Computed values

## CoCu2, thin (0001)-oriented layer, about 13 Å thick ({111} on the underlying cubic axes)
DFT (PBE) results
mean density of states in a window of roughly ±0.2 eV centred on EF: 0.889 states/eV per atom
spin polarization P close to the Fermi level: -62.05 %
largest atomic spin magnetic moment: 1.699 μ_B